DFT results

| Formula | Case | Functional | r(H–H) within the adsorbate [Å] |
|---|---|---|---|
| H₂ on Ir(111) + 2.5 Me-amd/nm² precoverage | 1.61 nm² cell, Me-amd: N,N'-dimethylacetamidinate | rev-vdW-DF2 | 0.76 |